First-principles data

Formula & Case & Theory & Remark & Result \\
\hline
a free-standing (011) film of 8 cation layers cut from polar orthorhombic (Pca21) HfO2 & polar axis c, with 2 H2O taken up on each face and 1 × (H⁺ taken off on the positive face and H⁺ added on the negative face) per 37 Å² cell & r2SCAN+rVV10 & not checked against measurements & spacing between cation layers 1 and 2 (counted from the polarization's positive face) 1.682 Å; spacing between cation layers 2 and 3 (counted from the polarization's positive face) 1.828 Å; spacing between cation layers 3 and 4 (counted from the polarization's positive face) 1.763 Å; spacing between cation layers 4 and 5 (counted from the polarization's positive face) 1.784 Å; spacing between cation layers 5 and 6 (counted from the polarization's positive face) 1.772 Å; spacing between cation layers 6 and 7 (counted from the polarization's positive face) 1.795 Å \\
freestanding ZrO2 membrane with (-111) faces and 5 cation layers, derived from the monoclinic P21/c polymorph & with 1 H2O taken up on each face per 44 Å² cell & r2SCAN+rVV10 & not checked against measurements & spacing between cation layers 1 and 2 (counted from the surface, mean of both faces) 3.164 Å; spacing between cation layers 2 and 3 (counted from the surface, mean of both faces) 3.168 Å \\
freestanding (111)-oriented Hf0.5Zr0.5O2 thin film 3 cation layers thick, cut from the ferroelectric orthorhombic Pca2_1 phase & polar axis c, Hf and Zr in alternate planes, with 4 H2O taken up on each face per 45 Å² cell & r2SCAN+rVV10 & not checked against measurements & spacing between cation layers 1 and 2 (counted from the polarization's positive face) 2.980 Å; spacing between cation layers 2 and 3 (counted from the polarization's positive face) 2.955 Å \\
a free-standing (0001) film of 6 cation layers cut from wurtzite (P63mc) AlN & 2×2 cell, with 4 × (Cl⁻ added on the positive face and H⁺ added on the negative face) per 33 Å² cell & r2SCAN+rVV10 & not checked against measurements & spacing between cation layers 1 and 2 (counted from the polarization's positive face) 2.576 Å; spacing between cation layers 2 and 3 (counted from the polarization's positive face) 2.519 Å; spacing between cation layers 3 and 4 (counted from the polarization's positive face) 2.520 Å; spacing between cation layers 4 and 5 (counted from the polarization's positive face) 2.520 Å; spacing between cation layers 5 and 6 (counted from the polarization's positive face) 2.528 Å \\
unsupported 5-cation-layer slab model of the brookite TiO2 (111) surface & indexed on a 9.2 × 5.4 × 5.1 Å cell, bare & r2SCAN+rVV10 & not checked against measurements & spacing between cation layers 1 and 2 (counted from the surface, mean of both faces) 3.442 Å; spacing between cation layers 2 and 3 (counted from the surface, mean of both faces) 3.464 Å \\
unsupported MgO(110) film (NaCl structure, Fm-3m, 10 cation layers) & 2×2 cell, with 2 HCl taken up on each face per 50 Å² cell & r2SCAN+rVV10 & not checked against measurements & spacing between cation layers 1 and 2 (counted from the surface, mean of both faces) 1.439 Å; spacing between cation layers 2 and 3 (counted from the surface, mean of both faces) 1.491 Å; spacing between cation layers 3 and 4 (counted from the surface, mean of both faces) 1.481 Å; spacing between cation layers 4 and 5 (counted from the surface, mean of both faces) 1.478 Å; spacing between cation layers 5 and 6 (counted from the surface, mean of both faces) 1.484 Å \\
a free-standing (110) film of 10 cation layers cut from zinc blende (F-43m) ZnO & indexed on a 4.5 × 4.5 × 4.5 Å cell, bare & r2SCAN+rVV10 & not checked against measurements & spacing between cation layers 1 and 2 (counted from the surface, mean of both faces) 1.327 Å; spacing between cation layers 2 and 3 (counted from the surface, mean of both faces) 1.680 Å; spacing between cation layers 3 and 4 (counted from the surface, mean of both faces) 1.577 Å; spacing between cation layers 4 and 5 (counted from the surface, mean of both faces) 1.625 Å; spacing between cation layers 5 and 6 (counted from the surface, mean of both faces) 1.594 Å \\
a free-standing (110) film of 8 cation layers cut from cubic (fluorite, Fm-3m) CeO2 & with 2 × (O added as a peroxide) on each face per 42 Å² cell & r2SCAN+rVV10 & not checked against measurements & spacing between cation layers 1 and 2 (counted from the surface, mean of both faces) 1.822 Å; spacing between cation layers 2 and 3 (counted from the surface, mean of both faces) 1.963 Å; spacing between cation layers 3 and 4 (counted from the surface, mean of both faces) 1.904 Å; spacing between cation layers 4 and 5 (counted from the surface, mean of both faces) 1.930 Å \\
a free-standing (101) film of 6 cation layers cut from rutile (P42/mnm) GeO2 & at -2% biaxial strain, bare & r2SCAN+rVV10 & not checked against measurements & spacing between cation layers 1 and 2 (counted from the surface, mean of both faces) 2.393 Å; spacing between cation layers 2 and 3 (counted from the surface, mean of both faces) 2.455 Å; spacing between cation layers 3 and 4 (counted from the surface, mean of both faces) 2.432 Å \\
free-standing (10-10) film of 4 cation layers cut from hexagonal (P-3m1) La2O3 & indexed on a 3.9 × 3.9 × 6.1 Å cell, bare & r2SCAN+rVV10 & not checked against measurements; it may have no barrier to the lower form; only metastable & spacing between cation layers 1 and 2 (counted from the face with the higher vacuum level) 3.346 Å; spacing between cation layers 2 and 3 (counted from the face with the higher vacuum level) 3.471 Å; spacing between cation layers 3 and 4 (counted from the face with the higher vacuum level) 3.345 Å \\